{"compound": "bare RuAl(110)", "system": "surface Ru atom (bonded to H, 6 Al and 4 Ru, and to C of the adsorbate; 0.1 Å above the adsorbate-free surface's top heavy atom) beside reacted SiMe3(OMe) (split into C3H9OSi (on Al and Ru) and CH3 (on Al and Ru)), coverage 1.00 per nm²", "method": "RPBE ΔSCF on r2SCAN+rVV10 geometries", "remark": "its lab check passed, but had no case like this; other products may be lower", "E_B(Ru 3d5/2) − E_B(substrate Ru 3d5/2) [eV]": 0.09}